rhombohedral CdGa4P4Se in No. 160; r2SCAN; m_h* (harmonic average over directions): 0.259 m₀